Simulation summary

Compound	Symmetry	Case	Method	DOS near EF (about ±0.2 eV) [states/eV per atom]
tetragonal VWPd4	P4/mmm, tetragonal	-	hybrid DFT (HSE06)	0.669
orthorhombic TaPd3	Pmmn, orthorhombic	(100) surface, 11.3 Å thin film	DFT (PBEsol)	0.529